Calculated properties

Q: What does GGA-PBEsol give for Rb2CuAgZn2Se4 in C2/m (remark: doubtful: the cell and its end members may not have kept one structure)?
A: The energy of mixing from RbAgZnSe2 and RbCuZnSe2 in the Cmme structure is -0.707 meV/atom.